| crystal | space group | system | functional | remark | result |
|---|---|---|---|---|---|
| reaction MoHCp(CO)3* → MoH(cyclo[CCHCHCHCH])(CO)3* + H* on Mo(110) precovered with 11.4 O per nm² | - | 1.75 nm² cell | rev-vdW-DF2 | the layer has a lower arrangement that the search missed; the barrier may be far too high, as the path may not begin at the reactant's lowest pose | stretched C-H bond length in the TS geometry (bond breaking) 1.62 Å; abs(ν_imag) at the TS, rigid slab 856 cm^-1; q_Bader(ads) at the TS -1.28 e; zero-point energy correction to the forward activation energy -0.16 eV |
| polar Pca2₁ phase of ZrO2 with 3.12 cat.% Si and 3.12 cat.% Ce | - | stress-free, one quasi-random Zr30SiCeO64 cell | r2SCAN | - | average low-frequency dielectric constant at constant strain 27.7; static dielectric constant for E ∥ a (long axis), clamped cell 22.0; static relative permittivity ε_r along the b axis at constant strain 30.0; κ along the polar axis c (static, fixed strain) 31.1 |
| a-In-Ga-O (cation ratio In:Ga = 2:1) | - | O atom (bonded to 1 In and 2 Ga; 3.20 Å from the defect) at an O vacancy holding one H (charge -1; as H on metal; the missing O was bonded to 1 In and 2 Ga; nearest metals In at 1.5 Å, Ga at 2.1 Å, Ga at 2.1 Å, In at 3.2 Å and Ga at 3.4 Å) | r2SCAN | not checked against measurements; a learned potential made the glass; the structure isn't a minimum in HSE06; it may ionize in a larger cell; metals trap two of the electrons, and in HSE06 such forms are almost never as stable as charge +1; without the cell's charged background, about 0.2 eV higher per unit of positive charge; with the core hole its sign may differ | initial-state O 1s core-level binding energy shift relative to the O average in the defect-free film -0.36 eV; change in the atom's initial-state O 1s binding energy on introducing the defect 0.15 eV |
| AlN | - | Zn atom occupying an Al lattice site next to interstitial H (Zn_Al–H_i), charge -1, spin 1/2, about Cs symmetry, nucleus: N with 3 Al at 1.84 to 1.88 Å, 1 Zn at 2.04 Å and 1 H at 2.07 Å, 2.07 Å from the atom with the most spin, mean of 2 alike | HSE06 | this charge is never the stable one | ¹⁴N Fermi contact hyperfine constant 18.0 MHz; axial part b of the ¹⁴N hyperfine interaction (A∥ = a_iso + 2b) 4.41 MHz; spin-up minus spin-down electron count in the atom's Voronoi cell 0.081 electrons; s contribution to the site's PAW-sphere spin magnetisation 0.007 electrons; local p-channel spin population (PAW-sphere projection) 0.057 electrons |
| bare CoSi2(111), ending in a Si-Co-Si trilayer | - | ordered monolayer of the amine C8H19N (R-NH2 → RNH2*, R = octyl), 4.1 molecules per nm², 2 per cell | BEEF-vdW on rev-vdW-DF2 geometries | this kind of calculation missed its lab check; such changes were mostly too negative; not every molecule is bonded to the surface | overlayer-induced change in work function ΔW -2.41 eV |
| alpha-quartz SiO2 | - | N atom occupying an O lattice site next to interstitial F (N_O–F_i), net spin 1 μB at charge +1 and 0 μB at charge 0 | HSE06 | such barriers missed their lab check, and real ones can be far lower | Marcus activation energy for hole capture by the defect in charge state 0 0.01 eV |
| InAlP2 | No. 115 | Ru atom occupying an Al lattice site (Ru_Al) | DD-RSH-CAM | a charge may not be stable | lowest stable defect charge state -2 e |
| InAlP2 (P-4m2) with 3.12% of the P sites occupied by C (6.8×10²⁰ cm⁻³) | - | ordered alloy, periodic array of neutral dopants, at the undoped r2SCAN lattice, no spin-orbit coupling | r2SCAN | not checked against measurements | M_rms·V_cell for dopant scattering of holes (q = 0.55 Å⁻¹, states 0.19 eV from E_v) 29 eV Å³ |
| a-Ga-Zn-O (cation ratio Ga:Zn = 2:1) | - | Ga atom (bonded to 4 O; 1.85 Å from the defect) at an O vacancy (charge +2; the missing O was bonded to 2 Ga and 1 Zn; nearest metals Ga at 1.9 Å, Ga at 2.0 Å, Zn at 2.0 Å, Zn at 3.2 Å and Ga at 3.3 Å) | LAK on r2SCAN geometries | such values missed their lab check; a learned potential made the glass; includes a lasting rearrangement of the glass | C_Q (e²qQ/h) of ⁷¹Ga -15.1 MHz |
| O-deficient site (V_O) with added N close to the a-HfO2/a-In2O3 interface | - | 1.3 Å into the amorphous In2O3 from interface 1 | TASK | one site in one model; the glass itself may hold the carrier; the passivant doesn't stay bonded at the defect; the defect moves or rebonds away from this site; includes a wider rearrangement of the stack; an unsure charge correction; the same calculation in HSE06 missed its lab check | (+5/+4) charge transition level above the a-In2O3 VBM 0.93 eV |
| WSe2 (monolayer) | - | one impact of a neutral 15 eV Ar atom, incident along the normal, aimed at a point 0.1 Å from the highest W atom, on a line that passes 1.84 Å from Se at the top and 1.87 Å from Se at the top, slab at 0 K, depths below the host's highest atom, negative above it | r2SCAN molecular dynamics | one trajectory, not a mean | depth of the projectile at t = 1.3 fs -3.44 Å; depth of the projectile at t = 8.9 fs -2.79 Å; depth of the projectile at t = 16.7 fs -2.14 Å; depth of the projectile at t = 24.9 fs -1.50 Å; depth of the projectile at t = 35.9 fs -0.89 Å; depth of the projectile at t = 38.7 fs -0.81 Å |
| GaN | - | Mn atom occupying a Ga lattice site next to interstitial Be (Mn_Ga–Be_i), charge +1, spin 5/2, about Cs symmetry, nucleus: Ga with 4 N at 1.91 to 1.97 Å, 3.21 Å from the atom with the most spin | DD-PBE0 on HSE06 geometries | - | ⁶⁹Ga quadrupole coupling constant 7.77 MHz; spin-up minus spin-down electron count in the atom's Voronoi cell 0.010 electrons |